Simulation summary

| crystal | case | method | remark | result |
|---|---|---|---|---|
| gaseous NbO(OH)(OiPr) | name: hydroxo(isopropoxo)oxoniobium | ωB97M-V//ωB97X-D3(BJ) | not checked against measurements | adiabatic electron affinity (AEA) 0.93 eV |
| gaseous SiF3(iPr-amd) | name: (N,N'-diisopropylacetamidinato)trifluorosilane | B2GP-PLYP-D3(BJ)//ωB97X-D3(BJ) | not checked against measurements; the ion is at best metastable; a dipole-bound anion wouldn't show in this basis | adiabatic electron affinity (AEA) -0.11 eV |
| gaseous CoCp(NCMe) | name: (acetonitrile)(cyclopentadienyl)cobalt | r²SCAN-D4//ωB97X-D3(BJ) | not checked against measurements; a ground state's spin is unsure; the ion may have a lower form | adiabatic electron affinity (AEA) 1.05 eV |
| gaseous VH(vinyl)2 | name: hydridodivinylvanadium | ωB97M-V//ωB97X-D3(BJ) | not checked against measurements | adiabatic electron affinity (rearranged anion) 1.12 eV |
| gaseous BH2(AsH3) | name: (arsine)dihydridoboron | CCSD(T)//ωB97X-D3(BJ) | not checked against measurements; the neutral has a lower form; this method's vertical and adiabatic electronic energies are in an impossible order, so at least one is poor | adiabatic electron affinity (rearranged anion) 3.49 eV |